Simulation summary

formula & case & theory & remark & result \\
\hline
reaction MoCp2* → Mo(cyclo[CCHCHCHCH])(Cp)* + H* on Mo(321) & - & RPBE//rev-vdW-DF2 & this method puts whole depositions too far uphill & energy of reaction with all species adsorbed separately -1.01 eV \\
the reaction RuCp2* + O* → Ru(cyclo[CCHCHCHCH])(Cp)* + OH* on Ru(0001) & - & rev-vdW-DF2 & this method puts whole depositions too far uphill & energy of reaction with all species adsorbed separately -1.73 eV \\
reaction cyclo[CH2CH2CH2CH2CH2]* → cyclo[CH2CH2CH2CH2CH]* + H* on Mo/N-terminated β-Mo2N(001) & - & r2SCAN+rVV10//rev-vdW-DF2 & not checked against measurements & energy of reaction with all species adsorbed separately -0.26 eV \\
Si(110):Cl & reaction BH3(g) + Cl* → BH2* + HCl(g) (exchange with a surface group; the two bonds swap partners) at a surface Si atom, 1.25 nm² cell & RPBE//r2SCAN+rVV10 & not checked against measurements; includes the strain of a crowded layer & energy of reaction between isolated reactants and isolated products 0.19 eV \\
bare W(110) & reaction HfCp2Me2 → Hf(C5H5)2Me* + Me* (HfCp2Me2 = bis(cyclopentadienyl)dimethylhafnium) at a full inhibitor layer of trimethoxy(propyl)silane (bound by Si(nPr)(OMe)3 → SiC5H13O2* + CH2O* + ½ H2; 2.0 per nm²), 1.48 nm² cell & r2SCAN+rVV10 & not checked against measurements; a product has no bond to the surface, and might desorb; the inhibitors move aside, over an unknown barrier & ΔE$_r$ for forming the adsorbed products from the non-interacting reactants -0.23 eV \\
cleavage of bromine from surface-bound SiBr$_3$N(CH$_3$)$_2$, with SiBr$_2$N(CH$_3$)$_2$ and Br both staying adsorbed, on C54-TiSi$_2$(111) terminated by silicon & - & r2SCAN+rVV10//rev-vdW-DF2 & not checked against measurements & energy of reaction with all species adsorbed separately -1.03 eV \\
amorphous SiO$_2$ with 4.1 OH/nm² & reaction O-H* + Hf(OiPr)4 → O-Hf(OiPr)3* + iPrOH (Hf(OiPr)4 = tetraisopropoxohafnium) at a full inhibitor layer of bis(dimethylamino)dimethylsilane (bound by SiMe2(NMe2)2 + H* → SiC4H12N* + C2H7N; 2.1 per nm²), 1.45 nm² cell & r2SCAN+rVV10 & not checked against measurements; one patch of a glass that a learned potential made; the separated products may be too high; the slab has a lower form & ΔE, separated reactants → separated products -0.27 eV \\
the reaction CH3CH2CH2* → CH3CHCH2* + H* on Al-terminated θ-CuAl2(001) & - & optB88-vdW//rev-vdW-DF2 & not checked against measurements & energy of reaction with all species adsorbed separately 0.17 eV \\